Calculated properties

## 1T-VSe2 (P-3m1), N substituting for Se, 1 in 18
r2SCAN+D3(BJ) results
remark: doubtful: it includes the strain energy of another functional's geometry
substitution energy: 0.55 eV

## Hf2Zr2N3 (P-1, no. 2), C atom occupying a N lattice site (next to 2 Hf and 4 Zr), 1 of 12 replaced
r²SCAN results
substitution energy: 1.52 eV

## TiSiC2 (P3m1), B substituting for Si, 1 in 9
r²SCAN results
substitution energy: 3.29 eV

## Cu2HgGeSSe3 (Cm, no. 8), Ag atom occupying a Cu lattice site, 1 of 8 replaced
HSE results
remark: doubtful: it includes the strain energy of another functional's geometry
substitution energy: 0.38 eV

## ordered Ag2S0.5Se0.5 (P4mm, no. 99), Zn atom occupying an Ag lattice site, 1 of 16 replaced
HSE results
substitution energy: 0.80 eV

## Sc2S3 (Fddd), Sb substituting for S (site 2 of 2), 1 in 24
TM results
remark: doubtful: it includes the strain energy of another functional's geometry
substitution energy: 3.71 eV

## Fe2Pd9Bi (P4/mmm), Au substituting for Pd (site 2 of 4), 1 in 18
WC results
remark: doubtful: it includes the strain energy of another functional's geometry
substitution energy: 0.15 eV

## sodium tellurate(IV) (P21/c, no. 14), Se atom occupying an O lattice site (site 3 of 3), 1 of 24 replaced
HSE results
substitution energy: 2.74 eV

## YCu2Zn3 (P6/mmm), Ti substituting for Y, 1 in 6
GGA-PBEsol results
substitution energy: 1.64 eV

## D019 MoIr3, Lu atom occupying a Mo lattice site, 1 of 6 replaced
rMS-RPBEl results
substitution energy: -0.62 eV

## KBa2BiO5 (Immm), S substituting for O (next to 1 Bi), 1 in 20
vdW-DF-C09 results
remark: doubtful: it includes the strain energy of another functional's geometry
substitution energy: 1.72 eV

## Ti3Cu4 (I4/mmm), Cd substituting for Ti (10-fold site), 1 in 15
r²SCAN results
substitution energy: 0.89 eV

## CsCu4S3 (P4/mmm, no. 123), Mn atom occupying a Cu lattice site, 1 of 16 replaced
PET-OMat-S (machine-learned potential) results
substitution energy: -0.80 eV

## ordered PbS0.375Se0.375Te0.25 (Pm, no. 6), Al atom occupying a Pb lattice site (site 1 of 8), 1 of 16 replaced
HSE results
substitution energy: 0.32 eV

## VRh2Ga (I4/mmm, no. 139), Fe atom occupying a Rh lattice site, 1 of 16 replaced
r²SCAN results
substitution energy: 1.01 eV

## ZrVN2 (I41/amd), Cr substituting for V, 1 in 8
GGA-PBEsol results
remark: not the ground state
substitution energy: 1.13 eV